{"compound": "(001)-oriented Pt₃Sn₂ surface", "space_group": "Pnma, No. 62", "system": "d_slab = 8.8 Å", "method": "HISS", "remark": "doubtful", "DOS within ~0.2 eV of EF [states/eV per atom]": 0.407}
{"compound": "(110)-oriented AuMgPtSc surface", "space_group": "F-43m, No. 216", "system": "d_slab = 4.6 Å", "method": "HSE06", "remark": "doubtful", "DOS within ~0.2 eV of EF [states/eV per atom]": 0.470}
{"compound": "(11-20)-oriented AgTe₆Ti₃ surface", "space_group": "R-3, No. 148", "system": "d_slab = 6.6 Å", "method": "r²SCAN", "DOS within ~0.2 eV of EF [states/eV per atom]": 0.813}
{"compound": "(001)-oriented La₄Se₅Y surface", "space_group": "I4/m, No. 87", "system": "d_slab = 11.9 Å", "method": "r²SCAN", "remark": "doubtful", "DOS within ~0.2 eV of EF [states/eV per atom]": 0.577}
{"compound": "FeHf₄", "space_group": "I4/m, No. 87", "method": "r2SCAN+rVV10", "DOS within ~0.2 eV of EF [states/eV per atom]": 0.951, "degree of spin polarisation around EF [%]": 1.66, "highest spin moment of any atom [μB]": 1.282}
{"compound": "(001)-oriented Cu₃Ni surface", "space_group": "Pmmn, No. 59", "system": "d_slab = 12.9 Å", "method": "HSE06", "remark": "doubtful", "DOS within ~0.2 eV of EF [states/eV per atom]": 0.273}
{"compound": "(10-10)-oriented In₅Sn surface", "space_group": "R32, No. 155", "system": "d_slab = 9.9 Å", "method": "PBEsol", "remark": "doubtful", "DOS within ~0.2 eV of EF [states/eV per atom]": 0.406}
{"compound": "C₅Ta₂Zr₃", "system": "(100) film, approx. thickness: 14 Å, orientation: {211} (parent cubic basis), substitution: Cr for outermost Ta", "method": "r²SCAN", "DOS within ~0.2 eV of EF [states/eV per atom]": 0.284, "degree of spin polarisation around EF [%]": -4.86, "highest spin moment of any atom [μB]": 2.405}
{"compound": "(0001)-oriented gold surface", "space_group": "R-3m, No. 166", "system": "d_slab = 21.4 Å", "method": "r²SCAN", "DOS within ~0.2 eV of EF [states/eV per atom]": 0.290}
{"compound": "(110)-oriented Nb₃Ti₄ surface", "space_group": "I4/mmm, No. 139", "system": "d_slab = 4.6 Å", "method": "r2SCAN+D3(BJ)", "DOS within ~0.2 eV of EF [states/eV per atom]": 1.350}
{"compound": "As₂GeNi₅", "system": "(001) film, roughly 11 angstroms thick, using the ordered phase's crystallographic axes, outermost arsenic atoms replaced by bismuth", "method": "r²SCAN", "DOS within ~0.2 eV of EF [states/eV per atom]": 0.537}
{"compound": "(110)-oriented As₅HfLa₄ surface", "space_group": "I4, No. 79", "system": "d_slab = 13.3 Å", "method": "r²SCAN", "DOS within ~0.2 eV of EF [states/eV per atom]": 0.252}
{"compound": "BaAg2", "space_group": "P6/mmm", "system": "(11-20) surface, 12.0 Å film", "method": "PBEsol", "DOS within ~0.2 eV of EF [states/eV per atom]": 0.362}
{"compound": "(110)-oriented Ag₃Au₄ surface", "space_group": "Immm, No. 71", "system": "d_slab = 11.7 Å", "method": "MS-PBEl", "DOS within ~0.2 eV of EF [states/eV per atom]": 0.294}
{"compound": "(11-20)-oriented N₃Ti₄ surface", "space_group": "R-3m, No. 166", "system": "d_slab = 5.9 Å", "method": "PBEsol", "DOS within ~0.2 eV of EF [states/eV per atom]": 0.694}
{"compound": "Mg6Pd2Cu", "space_group": "P-3m1", "system": "(11-20) surface, 4.6 Å film", "method": "r²SCAN", "DOS within ~0.2 eV of EF [states/eV per atom]": 0.505}
{"compound": "Ag₂AsS₃", "space_group": "Imm2, No. 44", "method": "r2SCAN+D3(BJ)-ATM", "remark": "doubtful", "DOS within ~0.2 eV of EF [states/eV per atom]": 0.362}
{"compound": "Nb4MoGe3", "space_group": "I4/mcm", "system": "(101) surface, 11.3 Å film", "method": "PBEsol", "DOS within ~0.2 eV of EF [states/eV per atom]": 0.552}
{"compound": "(110)-oriented Sc₄Zr surface", "space_group": "I4/m, No. 87", "system": "d_slab = 15.2 Å", "method": "N12", "DOS within ~0.2 eV of EF [states/eV per atom]": 1.639}
{"compound": "KRuO3", "space_group": "R-3m", "system": "(10-11) surface, 4.5 Å film", "method": "r²SCAN", "DOS within ~0.2 eV of EF [states/eV per atom]": 0.769}
{"compound": "TiTaAl", "space_group": "P63/mmc", "method": "r2SCAN+rVV10", "DOS within ~0.2 eV of EF [states/eV per atom]": 0.343}
{"compound": "(110)-oriented HfMoSi₄ surface", "space_group": "P4/mmm, No. 123", "system": "d_slab = 6.8 Å", "method": "r²SCAN", "DOS within ~0.2 eV of EF [states/eV per atom]": 0.601}
{"compound": "titanium diselenide", "space_group": "P6₃/mmc, No. 194", "system": "sheet, 1-layer-thick film", "method": "LDA", "DOS within ~0.2 eV of EF [states/eV per atom]": 0.322}
{"compound": "(110)-oriented AlY₂Zn surface", "space_group": "Fm-3m, No. 225", "system": "d_slab = 5.0 Å", "method": "r²SCAN", "DOS within ~0.2 eV of EF [states/eV per atom]": 0.934}